DFT results

HSE06 predicts that polar Pca2₁ HfO₂ containing Cd on 9.38% of cation sites together with compensating O-site vacancies on 4.69% of O sites (σ = 0, single SQS configuration, Hf₂₉Cd₃O₆₁) (remark: not checked against measurements) has a computed band gap Eg (counting any defect levels) of 4.52 eV. r²SCAN-D4//ωB97X-D3(BJ) gives the gas-phase abstraction Cu(iPr-amd) + OH → Cu(CH3CH(CH3)NC(CH3)NC(CH3)CH3) + H2O (iPr-amd: N,N'-diisopropylacetamidinate) (remark: the same calculation in ωB97M-V missed its lab check on transition metals' reaction enthalpies) an enthalpy change of the reaction at 298 K of -186.8 kJ/mol.